Simulation summary

r²SCAN+rVV10 run on atomic Cl adsorbed on 4H-SiC(0001), with one H on each top Si atom, coverage 1.02 per nm², reacted: HCl (with H from the surface, unbound) (remark: not checked against measurements) finished: reactive adsorption energy (against half a free Cl2 molecule) = 0.39 eV